Computed values

a 5-atom Au cluster on α-cristobalite SiO2(101) with 4.9 single silanols per nm², unreacted with the surface; r2SCAN+rVV10 (remark: this method missed its lab check); energy of the heaped or upright form less the flat-lying form: -0.10 eV
low-density amorphous InGaZnO₄ (5.24 g/cm³), Zn atom (bonded to 5 O at 2.01 to 2.18 Å), melt-quench model no. 6, without defects; DFT-r2SCAN (remark: such values missed their lab check; a learned potential made the glass); ⁶⁷Zn quadrupole coupling constant (C_Q): 17.0 MHz; quadrupolar asymmetry: 0.51